Pca2_1 HfO$_2$ (101) slab in vacuum (8 cation layers), polar axis c, with 1 H2O taken up on each face per 36 Å² cell
functional: r²SCAN on r²SCAN+rVV10 geometries
remark: not checked against measurements; it may have no barrier to the lower form; sensitive to the arrangement of H; only metastable
vacuum-level shift on going from the negatively to the positively polarised face: -2.27 eV

freestanding (0001)-oriented film of wurtzite AlN (P63mc, 7 cation layers thick), 2×2 cell, with 3 × (OH⁻ added on the positive face and H⁺ added on the negative face) per 33 Å² cell
functional: r²SCAN+rVV10
remark: not checked against measurements; sensitive to the arrangement of H
vacuum-level shift on going from the negatively to the positively polarised face: 1.87 eV